We ran PBEsol on NaCaLaH6 [P3, No. 143] and found that its heat of formation is -0.5 eV per atom. When MgTaIrZn [F-43m, No. 216] is calculated with HSE06, the electron effective mass m* is 0.47 m0.